DFT results

## orthorhombic Hf<sub>2</sub>SnSiO<sub>8</sub> (Pmm2, No. 25)
DFT (PBE) results
remark: doubtful: the cell and its end members may not have kept one structure
formation energy referenced to the Pmma phases of HfSiO<sub>4</sub> and HfSnO<sub>4</sub>: 0.834 meV atom⁻¹